DFT results

Compound, Method, Result
"a (10-11) grain boundary in Ru with its roomy atom taken out, in a 2-fold cell", PET-MAD (a learned potential), ΔE_seg per defect 0.241 eV; γGB 1.91 J m⁻²; excess volume 0.528 angstrom
"In-doped a-Ti0.50Si0.50/Si contact (sample 3, dopant on Si site 2 in plane 3, with 4 Si neighbors)", "PET-MAD (a learned potential, unrelaxed)", energy change on segregation from the bulk -0.651 eV